Computed values

* zinc-blende GaAs (F-43m), Ga on As's site next to Mg on Ga's site, in its lowest form at each charge: DFT-HSE06 lowest diagonal component of the elastic dipole tensor in its principal axes, for charge state -1 and a Fermi level at the valence band edge (positive if it swells the crystal) -1.7 eV, middle eigenvalue of the elastic dipole tensor, charge state -1, EF at the valence band maximum (positive for lattice expansion) 9.1 eV, largest elastic dipole eigenvalue at charge -1, Fermi energy at the valence-band maximum (positive if the lattice expands) 9.1 eV